{"formula": "TiMn2Al", "sg": "Fm-3m, #225", "case": "tin atom occupying an aluminum lattice site (Sn_{Al}), 1 in 8", "xc": "vdW-DF-cx", "remark": "doubtful", "average DOS within approximately ±0.4 eV of the Fermi level [states/eV per atom]": 0.758, "DOS spin polarization near EF [%]": -75.86, "total spin moment ms of the cell [μB]": 22.68, "highest spin magnetic moment among all atomic sites [μB]": 1.700}
{"formula": "Ta2CSb2", "sg": "R-3m, #166", "case": "tungsten atom occupying a tantalum lattice site (W_{Ta}), 1 in 14", "xc": "r²SCAN", "remark": "doubtful: it includes the strain energy of another functional's geometry", "ΔE_sub [eV]": 1.2}